Calculated properties

Q: What does PBEsol on r2SCAN+rVV10 geometries give for rutile TiO2 with 1 Dy for Ti and 1 Ta for Ti in 16 formula units (lowest arrangement found, stress-free, space group Cm, the ideal rutile cell's axes a ≤ b) (remark: not checked against measurements; the rutile cell can't hold a distortion that may lower it)?
A: The site-averaged aa component of the Ti Born effective charge tensor is 6.14 e, the average Born dynamical charge of Ti along b is 6.14 e, the average dynamical effective charge of titanium in the c direction is 7.35 e, the site-averaged aa component of the Dy Born effective charge tensor is 4.45 e, the average Born dynamical charge of Dy along b is 4.45 e and the average dynamical effective charge of dysprosium in the c direction is 5.02 e.